Relaxed structures from a DFT study of interstitial N near the interface of SiO2 on Si3N4

They can include metastable forms and reference structures, such as a clean host or a free molecule. Learned potentials proposed many of the starting structures, and made any amorphous part.

A periodic cell (H11N82O75Si97, net moment 1 μB), relaxed in r2SCAN:
265
Lattice="11.3 0 0 0 11.3 0 0.0291 0.0511 25.4063" pbc="T T T"
O 6.289 10.158 0.137
Si 6.864 8.64 0.239
N 1.78 6.475 0.328
Si 3.209 9.737 0.306
O 10.495 10.607 0.327
O 8.978 5.913 0.372
N 10.711 7.875 0.418
Si 9.612 2.26 0.68
O 4.979 5.936 0.786
N 4.174 8.373 0.814
O 11.065 2.954 0.93
N 1.662 9.279 0.859
Si 1.135 2.024 1.058
Si 6.107 4.81 1.076
N 3.761 11.158 1.086
N 8.284 3.109 1.282
Si 3.462 3.838 1.32
Si 5.494 10.926 1.281
Si 9.997 6.63 1.402
N 6.248 1.055 1.616
O 2.539 2.549 1.671
N 5.07 3.525 1.723
N 9.241 0.878 1.824
N 6.616 7.982 1.823
Si 1.51 6.14 1.949
Si 10.601 11.141 1.889
N 11.188 5.516 1.99
Si 7.757 1.61 2.073
N 0.657 0.895 2.221
N 2.701 4.974 2.33
N 7.091 5.297 2.422
Si 5.017 8.428 2.369
Si 1.287 9.201 2.559
Si 5.5 2.171 2.725
Si 8.018 3.908 2.791
N 10.965 9.778 2.849
N 5.191 10.067 2.8
Si 7.378 6.939 2.942
N 9.134 7.124 2.887
H 10.253 9.059 2.938
Si 3.74 11.031 2.883
N 1.456 7.551 3.057
N 7.058 2.564 3.409
Si 10.959 4.628 3.445
H 3.6 6.896 3.447
N 2.363 10.193 3.501
N 4.289 1.278 3.635
N 0.858 3.441 3.736
N 9.47 3.858 3.727
N 4.378 7.495 3.674
Si 0.684 1.712 3.828
Si 2.364 4.255 3.845
H 9.701 1.895 4.078
N 10.435 1.305 4.438
Si 9.635 6.731 4.522
N 11.137 6.006 4.631
N 6.798 7.394 4.567
N 2.393 5.682 4.727
Si 1.315 6.93 4.706
N 1.935 1.157 4.898
N 3.41 3.536 4.992
Si 3.501 1.873 5.106
N 8.412 5.565 5.099
Si 5.216 7.213 5.143
Si 1.861 10.732 5.082
H 7.386 2.463 5.198
Si 8.998 4.028 5.445
N 0.292 10.436 5.652
Si 10.24 0.33 5.767
N 9.236 7.795 5.824
Si 7.76 6.857 5.906
N 8.035 2.715 5.955
Si 3.283 5.001 5.958
N 4.849 5.669 6.003
N 1.808 7.719 6.19
N 3.038 10.161 6.227
N 8.87 10.706 6.252
H 10.821 5.006 6.36
H 5.511 10.678 6.44
N 5.029 8.279 6.539
N 10.138 4.312 6.643
N 4.143 1.546 6.69
Si 3.315 8.538 6.765
Si 9.25 9.106 6.858
Si 4.239 11.144 6.98
N 10.691 0.866 7.304
N 2.25 5.19 7.37
Si 5.778 5.276 7.412
N 6.982 6.566 7.384
Si 0.328 10.661 7.358
Si 7.436 2.492 7.546
N 6.036 3.549 7.644
Si 1.78 6.815 7.726
N 7.662 9.175 7.728
Si 7.947 10.909 7.743
Si 6.299 8.147 7.838
N 6.76 0.876 7.925
N 10.713 9.301 7.897
N 1.603 0.246 8.124
Si 4.644 2.564 8.091
N 0.547 3.174 8.25
Si 10.21 3.809 8.234
N 3.115 7.729 8.297
Si 0.489 1.515 8.397
N 8.891 2.721 8.504
Si 1.916 4.076 8.623
N 4.169 10.858 8.711
N 4.877 5.56 8.815
N 3.239 3.117 8.89
N 0.533 6.958 8.933
N 8.848 11.175 9.185
Si 5.627 0.376 9.251
Si 0.146 8.611 9.255
Si 4.254 7.033 9.38
N 5.581 8.16 9.449
Si 2.537 10.996 9.433
Si 9.37 1.474 9.589
N 10.154 4.879 9.572
H 5.224 5.004 9.588
N 5.07 1.874 9.716
N 1.574 9.598 9.835
N 11.055 1.295 9.969
H 9.32 4.805 10.137
N 1.631 4.812 10.162
Si 0.18 5.745 10.206
N 6.438 10.651 10.312
Si 3.55 2.332 10.429
N 2.377 1.032 10.682
Si 8.027 11.179 10.679
N 10.735 8.72 10.817
Si 5.834 9.135 10.848
N 3.732 6.538 10.933
N 8.408 1.582 10.989
H 8.676 7.048 11.125
Si 2.859 5.051 11.329
Si 0.616 0.908 11.38
Si 0.977 9.278 11.404
N 3.701 3.552 11.71
N 11.067 6.254 11.839
Si 9.895 7.553 11.765
N 4.422 9.19 11.897
O 6.996 8.729 11.956
Si 3.484 7.761 12.105
N 1.8 8.049 12.239
N 8.676 10.756 12.238
N 0.899 10.709 12.278
Si 9.052 1.177 12.5
N 10.753 1.619 12.612
O 2.125 5.421 12.732
Si 1.069 6.64 12.931
Si 7.428 9.92 13.024
O 5.719 4.721 13.119
N 6.061 11.007 13.095
Si 4.546 3.563 13.27
N 9.686 8.208 13.347
H 10.171 9.095 13.444
Si 4.598 10.152 13.402
O 5.358 2.207 13.565
O 3.273 11.08 13.555
O 8.001 1.644 13.673
N 3.848 7.251 13.663
Si 1.703 10.716 13.793
O 7.64 6.72 13.929
Si 6.473 1.13 13.961
Si 0.115 1.861 14.149
Si 6.285 5.836 14.146
O 1.222 3.034 14.188
N 4.92 6.871 14.35
O 0.901 0.521 14.633
O 3.616 3.78 14.624
O 0.947 6.877 14.55
Si 8.519 7.971 14.578
O 1.635 9.376 14.656
N 7.631 9.447 14.679
N 4.918 9.504 15.018
O 10.264 2.168 15.22
Si 2.272 3.273 15.414
O 6.409 0.56 15.495
Si 1.641 8.011 15.51
O 6.568 5.178 15.587
Si 4.613 7.939 15.653
Si 6.36 10.219 15.673
O 9.143 7.767 16.049
O 2.487 1.851 16.219
O 3.104 7.695 16.176
O 1.55 4.325 16.463
O 5.763 7.46 16.73
Si 10.268 1.988 16.82
O 10.581 5.813 16.841
O 0.79 8.302 16.86
Si 6.5 6.022 16.976
O 8.785 1.52 17.196
O 0.144 0.988 17.274
Si 9.426 6.825 17.335
O 6.272 10.019 17.288
Si 1.751 0.898 17.363
Si 0.246 4.651 17.415
O 2.035 10.58 17.47
O 10.575 3.377 17.551
O 7.969 6.157 17.633
O 5.557 5.13 17.887
Si 1.256 9.271 18.09
O 4.77 2.766 18.412
Si 8.042 1.786 18.598
O 2.323 1.585 18.72
O 7.364 3.257 18.673
O 9.877 7.544 18.723
Si 5.9 10.787 18.67
O 4.428 0.146 18.802
O 6.876 0.735 18.807
Si 5.873 3.877 18.834
O 11.173 9.79 18.771
O 0.635 5.076 18.909
Si 3.878 1.634 19.156
O 2.117 8.381 19.174
Si 10.091 8.9 19.591
O 9.144 1.475 19.729
O 8.639 9.571 19.809
O 6.102 9.828 19.965
O 3.852 6.535 20.217
O 5.764 4.553 20.292
Si 0.755 4.967 20.514
Si 2.524 7.461 20.469
O 3.945 2.111 20.698
O 1.844 3.793 20.747
O 1.332 6.437 20.936
Si 7.44 9.835 20.885
Si 4.841 5.595 21.123
O 10.717 8.794 21.09
Si 9.018 1 21.271
O 10.661 4.558 21.297
Si 3.139 3.234 21.536
O 7.729 11.318 21.525
O 10.304 0.109 21.658
O 2.894 8.463 21.703
O 8.951 2.43 22.036
O 3.969 4.548 22.014
O 5.787 6.55 21.993
O 7.318 8.704 22.037
Si 10.903 10.005 22.178
O 1.177 10.316 22.419
Si 10.043 3.562 22.465
O 2.661 2.438 22.833
Si 6.818 7.404 22.887
O 11.277 2.672 22.989
Si 2.222 9.207 22.961
O 8.092 6.476 23.281
O 10.15 9.485 23.505
Si 1.396 2.924 23.681
O 9.339 4.329 23.713
O 1.438 4.609 23.739
O 1.284 8.15 23.772
O 3.666 6.554 23.996
O 3.259 9.81 24.062
Si 8.322 5.358 24.442
N 6.107 7.794 24.395
Si 2.528 5.505 24.563
H 9.516 1.819 24.717
O 1.48 1.866 24.908
O 6.901 4.767 25.012
Si 4.691 7.179 25.128
Si 9.956 9.286 25.09
O 3.344 4.242 25.177
O 8.435 8.904 25.343
Si 1.066 7.997 25.363

A periodic cell (H11N82O75Si97, net moment 1 μB), relaxed in r2SCAN:
265
Lattice="11.3 0 0 0 11.3 0 0.0291 0.0511 25.4063" pbc="T T T"
O 6.305 10.147 0.127
Si 6.882 8.63 0.229
N 1.798 6.462 0.318
Si 3.228 9.729 0.297
O 10.512 10.598 0.33
O 8.985 5.913 0.376
N 10.731 7.865 0.413
Si 9.632 2.248 0.676
O 4.992 5.924 0.787
N 4.191 8.363 0.803
O 11.088 2.939 0.918
N 1.681 9.27 0.85
Si 1.158 2.01 1.058
Si 6.121 4.8 1.079
N 3.781 11.149 1.08
N 8.307 3.099 1.279
Si 3.48 3.827 1.319
Si 5.514 10.916 1.275
Si 10.015 6.624 1.397
N 6.269 1.044 1.613
O 2.558 2.539 1.677
N 5.088 3.514 1.725
N 9.261 0.869 1.825
N 6.635 7.972 1.81
Si 1.527 6.13 1.939
Si 10.62 11.133 1.891
N 11.205 5.507 1.98
Si 7.777 1.601 2.071
N 0.677 0.885 2.221
N 2.72 4.968 2.323
N 7.109 5.287 2.42
Si 5.035 8.417 2.356
Si 1.308 9.194 2.551
Si 5.521 2.16 2.724
Si 8.038 3.9 2.787
N 10.986 9.768 2.849
N 5.21 10.054 2.792
Si 7.398 6.931 2.93
N 9.154 7.123 2.876
H 10.274 9.049 2.932
Si 3.761 11.02 2.879
N 1.475 7.543 3.043
N 7.079 2.555 3.405
Si 10.977 4.624 3.438
H 3.628 6.866 3.419
N 2.381 10.186 3.497
N 4.311 1.267 3.634
N 0.876 3.439 3.729
N 9.49 3.854 3.723
N 4.394 7.478 3.652
Si 0.704 1.712 3.823
Si 2.382 4.251 3.838
H 9.724 1.903 4.075
N 10.456 1.31 4.434
Si 9.658 6.735 4.511
N 6.815 7.388 4.55
N 11.157 6.005 4.621
N 2.409 5.677 4.72
Si 1.335 6.928 4.692
N 1.955 1.157 4.89
N 3.43 3.533 4.983
Si 3.52 1.872 5.101
N 8.439 5.569 5.088
Si 5.231 7.205 5.122
Si 1.877 10.733 5.075
H 7.408 2.469 5.192
Si 9.021 4.034 5.44
N 0.311 10.444 5.653
Si 10.265 0.342 5.766
N 9.254 7.805 5.803
Si 7.78 6.861 5.887
N 8.053 2.726 5.95
Si 3.3 4.998 5.951
N 4.864 5.666 5.991
N 1.825 7.722 6.172
N 3.05 10.169 6.224
N 8.892 10.724 6.238
H 10.846 5.008 6.356
N 5.042 8.281 6.502
H 5.515 10.685 6.454
N 10.16 4.317 6.64
N 4.152 1.557 6.691
Si 3.334 8.543 6.743
Si 9.269 9.119 6.835
Si 4.24 11.155 6.987
N 10.72 0.879 7.301
N 2.268 5.195 7.366
Si 5.796 5.28 7.399
N 7 6.569 7.36
Si 0.35 10.669 7.361
Si 7.451 2.503 7.538
N 6.049 3.556 7.637
Si 1.797 6.822 7.71
N 7.68 9.184 7.694
Si 7.962 10.918 7.726
Si 6.32 8.155 7.795
N 6.779 0.891 7.913
N 10.727 9.305 7.884
Si 4.654 2.577 8.092
N 1.618 0.244 8.151
Si 10.226 3.816 8.232
N 0.565 3.185 8.259
N 3.13 7.74 8.279
Si 0.511 1.522 8.405
N 8.905 2.732 8.5
Si 1.933 4.089 8.628
N 4.178 10.877 8.713
N 4.892 5.562 8.802
N 3.248 3.124 8.894
N 0.549 6.962 8.917
Si 5.64 0.402 9.238
Si 0.149 8.61 9.243
N 8.876 11.171 9.162
Si 4.287 7.05 9.344
N 5.61 8.168 9.385
Si 2.558 10.989 9.465
Si 9.378 1.475 9.577
N 10.168 4.894 9.568
H 5.25 5.015 9.577
N 5.08 1.892 9.719
N 1.564 9.593 9.84
N 11.058 1.316 9.969
N 1.657 4.835 10.171
H 9.359 4.776 10.161
Si 0.2 5.755 10.192
N 6.465 10.669 10.267
Si 3.552 2.339 10.436
N 2.373 1.045 10.703
Si 8.042 11.162 10.651
N 10.725 8.699 10.806
Si 5.769 9.195 10.762
N 3.754 6.58 10.914
N 8.407 1.562 10.967
H 8.675 7.012 11.135
Si 2.896 5.088 11.324
Si 0.594 0.928 11.389
Si 0.946 9.297 11.4
N 4.263 9.401 11.567
N 3.696 3.572 11.712
N 11.102 6.255 11.832
Si 9.894 7.533 11.765
Si 3.477 7.923 11.924
O 6.846 8.724 11.95
N 8.605 10.728 12.233
N 1.809 8.095 12.274
N 0.826 10.722 12.271
Si 9.001 1.155 12.494
N 10.699 1.625 12.617
O 2.244 5.523 12.757
Si 1.09 6.653 12.92
Si 7.329 9.906 13.011
N 5.941 10.934 13.148
O 5.59 4.82 13.169
Si 4.496 3.582 13.294
N 9.657 8.193 13.337
N 4.331 7.969 13.421
H 10.13 9.087 13.432
Si 4.518 9.938 13.496
O 7.918 1.613 13.629
O 5.324 2.229 13.564
O 3.173 10.849 13.631
Si 1.583 10.672 13.808
O 7.607 6.706 13.936
Si 6.392 1.093 13.954
Si 0.055 1.875 14.153
O 1.134 3.077 14.214
Si 6.176 5.956 14.155
N 4.953 7.19 14.31
O 0.89 6.835 14.534
O 0.883 0.56 14.618
O 3.552 3.77 14.64
Si 8.488 7.972 14.569
O 1.28 9.367 14.684
N 7.574 9.428 14.669
O 10.201 2.125 15.24
N 4.874 9.662 15.279
Si 2.206 3.275 15.432
O 6.436 0.605 15.514
Si 1.486 8.005 15.507
O 6.338 5.314 15.613
Si 6.392 10.274 15.744
Si 4.577 8.082 15.777
O 3.018 7.724 15.975
O 9.129 7.764 16.035
O 2.435 1.85 16.224
O 1.498 4.328 16.491
Si 10.238 1.937 16.84
O 10.486 5.769 16.867
O 5.569 7.477 16.909
O 0.758 8.208 16.933
Si 6.374 6.064 17.047
O 8.767 1.454 17.248
O 0.125 0.945 17.282
Si 9.36 6.826 17.336
Si 1.733 0.858 17.356
Si 0.183 4.629 17.437
O 6.479 10.067 17.363
O 2.009 10.531 17.447
O 10.547 3.33 17.569
O 7.875 6.208 17.618
O 5.512 5.103 17.957
Si 1.252 9.232 18.114
O 4.789 2.721 18.416
Si 8.05 1.785 18.649
O 2.335 1.519 18.712
O 7.387 3.266 18.668
O 9.819 7.54 18.724
Si 5.954 10.791 18.718
O 4.452 0.099 18.771
O 11.177 9.759 18.797
O 6.858 0.784 18.95
Si 5.88 3.836 18.863
O 0.577 5.066 18.926
Si 3.891 1.582 19.144
O 2.146 8.355 19.181
Si 10.076 8.882 19.603
O 9.164 1.488 19.772
O 8.643 9.586 19.829
O 6.111 9.828 20.016
O 3.876 6.497 20.219
O 5.783 4.491 20.332
Si 0.755 4.944 20.524
Si 2.552 7.427 20.475
O 3.94 2.069 20.686
O 1.847 3.764 20.724
O 1.355 6.408 20.938
Si 7.456 9.827 20.924
Si 4.855 5.553 21.136
O 10.706 8.761 21.099
Si 9.038 0.986 21.306
O 10.672 4.539 21.327
Si 3.138 3.198 21.518
O 7.758 11.299 21.579
O 10.332 0.093 21.661
O 2.927 8.43 21.705
O 3.961 4.514 22.012
O 5.802 6.515 21.999
O 7.343 8.673 22.05
O 8.963 2.41 22.081
Si 10.923 9.982 22.174
O 1.202 10.284 22.389
Si 10.06 3.542 22.495
O 2.664 2.404 22.817
Si 6.835 7.372 22.89
O 11.293 2.646 23.008
Si 2.246 9.186 22.952
O 8.108 6.443 23.277
O 10.179 9.477 23.509
Si 1.418 2.901 23.684
O 9.368 4.31 23.747
O 1.46 4.586 23.735
O 1.305 8.136 23.765
O 3.687 6.534 23.989
O 3.277 9.802 24.052
N 6.125 7.774 24.393
Si 8.337 5.34 24.453
Si 2.548 5.487 24.557
H 9.531 1.798 24.718
O 1.516 1.845 24.912
O 6.914 4.751 25.015
Si 4.707 7.164 25.124
Si 9.976 9.278 25.091
O 3.363 4.225 25.174
O 8.453 8.895 25.332
Si 1.086 7.986 25.356

A periodic cell (H11N82O75Si97, charge -1, net moment 2 μB), relaxed in r2SCAN:
265
Lattice="11.3 0 0 0 11.3 0 0.0291 0.0511 25.4063" pbc="T T T"
O 6.29 10.134 0.143
Si 6.853 8.61 0.245
O 8.952 5.918 0.334
N 1.759 6.421 0.326
Si 3.191 9.722 0.307
O 10.503 10.564 0.305
N 10.704 7.843 0.435
Si 9.613 2.229 0.645
O 11.084 2.899 0.832
N 4.162 8.363 0.835
Si 1.165 1.986 0.938
O 4.963 5.942 0.854
N 1.658 9.241 0.877
Si 6.09 4.81 1.122
N 3.763 11.137 1.09
N 8.309 3.087 1.291
Si 3.468 3.805 1.317
Si 5.5 10.909 1.282
Si 9.985 6.588 1.393
N 6.265 1.036 1.614
O 2.543 2.508 1.611
N 9.264 0.851 1.817
N 5.075 3.51 1.757
N 6.623 7.957 1.843
Si 10.627 11.111 1.862
N 11.181 5.474 1.989
Si 1.509 6.098 1.952
Si 7.779 1.582 2.074
N 0.682 0.879 2.158
N 2.701 4.933 2.333
Si 5.024 8.409 2.385
N 7.11 5.269 2.457
Si 1.3 9.168 2.575
Si 5.524 2.148 2.735
Si 8.042 3.873 2.803
N 5.203 10.051 2.804
N 9.156 7.078 2.912
N 10.983 9.765 2.855
Si 3.75 11.009 2.886
Si 7.403 6.918 2.96
H 10.264 9.054 2.953
N 1.477 7.514 3.069
N 7.086 2.529 3.422
Si 10.987 4.59 3.45
H 3.657 6.862 3.502
N 2.382 10.16 3.513
N 4.31 1.254 3.631
N 0.891 3.405 3.737
N 9.497 3.826 3.743
N 4.428 7.477 3.716
Si 0.734 1.67 3.794
Si 2.394 4.226 3.859
H 9.738 1.768 4.094
N 10.511 1.245 4.472
N 11.191 5.968 4.642
Si 9.691 6.703 4.552
N 6.867 7.339 4.605
N 2.452 5.655 4.736
Si 1.372 6.9 4.726
N 1.98 1.122 4.89
N 3.449 3.506 5.001
Si 3.545 1.842 5.116
Si 1.923 10.698 5.11
N 8.504 5.526 5.192
Si 5.279 7.186 5.182
H 7.451 2.399 5.279
Si 9.073 3.964 5.468
N 0.374 10.397 5.724
Si 10.352 0.313 5.849
N 9.309 7.777 5.864
N 8.129 2.654 6.006
Si 3.34 4.97 5.97
N 4.906 5.64 6.035
Si 7.833 6.832 5.958
N 1.884 7.686 6.213
N 3.12 10.131 6.235
H 10.948 4.884 6.372
H 5.613 10.672 6.371
N 8.999 10.676 6.354
N 10.259 4.192 6.646
N 5.112 8.259 6.572
N 4.225 1.514 6.682
Si 3.393 8.511 6.803
Si 9.366 9.065 6.946
Si 4.35 11.107 6.961
N 10.819 0.84 7.394
N 2.3 5.151 7.376
N 7.045 6.542 7.425
Si 0.429 10.621 7.434
Si 5.842 5.243 7.451
Si 7.541 2.446 7.614
N 6.132 3.518 7.66
Si 1.851 6.784 7.754
N 7.771 9.143 7.811
Si 8.084 10.884 7.846
N 6.876 0.827 7.947
Si 6.382 8.128 7.89
N 10.829 9.272 8.011
Si 4.732 2.526 8.096
N 1.689 0.167 8.228
N 0.641 3.113 8.296
Si 10.305 3.736 8.268
N 3.2 7.675 8.325
Si 0.594 1.448 8.563
N 8.989 2.665 8.595
Si 2.016 4.035 8.641
N 4.298 10.795 8.678
N 3.328 3.063 8.893
N 4.937 5.521 8.852
N 0.628 6.957 8.973
Si 5.726 0.332 9.246
N 8.963 11.186 9.301
Si 0.317 8.613 9.383
Si 4.327 6.993 9.451
N 5.651 8.121 9.481
Si 2.694 10.933 9.497
H 5.269 4.946 9.619
N 10.259 4.851 9.56
N 5.185 1.837 9.693
Si 9.503 1.478 9.779
N 1.775 9.524 9.962
H 9.386 4.884 10.067
N 11.208 1.347 10.17
N 1.735 4.802 10.152
Si 0.28 5.723 10.2
N 6.516 10.614 10.326
Si 3.666 2.258 10.445
N 2.59 0.918 10.688
Si 8.086 11.164 10.762
Si 5.889 9.105 10.871
N 3.872 6.46 11.023
H 8.832 7.105 11.049
N 10.959 8.713 10.965
N 8.489 1.56 11.142
Si 2.958 4.972 11.339
Si 1.226 9.235 11.571
Si 0.865 1.017 11.666
N 3.789 3.49 11.682
N 11.173 6.232 11.817
Si 10.011 7.552 11.805
N 4.479 9.116 11.914
O 7.036 8.68 11.969
Si 3.787 7.576 12.328
N 8.666 10.68 12.313
N 2.063 7.958 12.445
N 1.057 10.687 12.437
Si 8.992 1.058 12.699
O 1.394 2.177 12.748
O 2.218 5.339 12.741
O 5.787 4.69 12.849
N 10.69 1.177 12.927
Si 1.162 6.545 12.921
Si 7.404 9.867 13.065
N 6.066 11.002 13.074
Si 4.605 3.597 13.259
N 9.673 8.133 13.38
Si 4.631 10.13 13.352
H 10.243 8.946 13.593
O 3.314 10.997 13.622
O 5.316 2.208 13.668
N 4.7 6.956 13.729
O 7.935 1.567 13.826
Si 6.098 5.906 13.873
O 7.525 6.724 13.881
Si 6.394 1.085 14.044
Si 1.773 10.642 14.001
Si 0.569 1.948 14.247
O 0.806 6.71 14.494
O 3.763 4.111 14.57
Si 8.459 7.894 14.569
O 1.434 9.239 14.729
N 7.584 9.379 14.7
N 4.872 9.399 14.914
N 1.215 0.508 15.076
O 10.5 2.392 15.107
O 1.561 2.985 15.058
Si 4.516 7.778 15.246
O 6.28 5.079 15.263
O 6.272 0.43 15.528
Si 1.491 7.809 15.482
Si 6.271 10.082 15.68
Si 2.737 3.714 15.834
O 3.036 7.486 15.802
O 9.119 7.676 16.022
O 5.599 7.25 16.349
Si 10.344 2.125 16.691
O 1.814 4.842 16.698
Si 6.318 5.819 16.691
Si 1.241 0.365 16.836
O 10.411 5.591 16.811
O 3.659 2.933 16.903
O 0.728 7.842 16.905
O 10.982 0.694 17.137
O 8.784 2.053 17.055
O 7.791 5.966 17.324
Si 9.263 6.631 17.255
O 6.19 9.866 17.276
O 1.683 10.18 17.327
Si 0.356 4.757 17.459
O 11.127 3.241 17.559
O 2.144 1.353 17.672
O 5.493 4.919 17.695
Si 1.005 8.94 18.083
O 4.388 0.387 18.18
Si 3.652 1.904 18.288
O 6.977 0.743 18.436
Si 5.793 10.965 18.441
Si 8.076 1.889 18.488
O 9.54 7.304 18.724
O 10.888 9.469 18.658
O 7.506 3.359 18.846
O 5.04 2.693 18.905
Si 5.993 3.94 18.888
O 0.404 5.354 18.967
O 1.933 8.283 19.239
Si 9.778 8.694 19.541
O 9.133 1.38 19.613
O 8.348 9.416 19.718
O 2.978 2.123 19.832
O 5.859 10.137 19.867
O 5.984 4.966 20.144
O 3.711 6.52 20.216
Si 2.407 7.433 20.54
Si 0.48 5.134 20.559
O 1.455 3.91 20.794
Si 7.181 9.864 20.768
Si 4.773 5.56 21.009
O 10.431 8.703 21.046
Si 2.825 3.119 21.06
O 1.174 6.515 21.098
Si 8.952 0.954 21.16
O 10.389 4.698 21.334
O 7.646 11.295 21.429
O 3.946 4.244 21.488
O 10.202 11.339 21.619
O 2.875 8.451 21.73
O 8.898 2.385 21.941
O 6.984 8.691 21.908
O 5.534 6.456 22.127
Si 10.756 9.908 22.106
O 1.042 10.192 22.331
Si 9.91 3.566 22.43
O 2.527 2.334 22.462
Si 6.646 7.38 22.84
O 11.194 2.745 22.964
Si 2.146 9.192 22.953
O 7.963 6.478 23.233
Si 1.408 2.89 23.477
O 10.077 9.414 23.491
O 9.178 4.274 23.704
O 1.535 4.561 23.652
O 1.252 8.123 23.794
O 3.654 6.53 24.025
O 3.17 9.829 24.063
Si 8.236 5.376 24.414
N 6.067 7.782 24.414
Si 2.533 5.459 24.558
H 9.458 1.771 24.696
O 1.558 1.897 24.775
O 6.849 4.776 25.05
Si 9.943 9.241 25.081
O 3.39 4.23 25.18
Si 4.669 7.156 25.159
Si 1.058 7.958 25.38
O 8.428 8.871 25.383
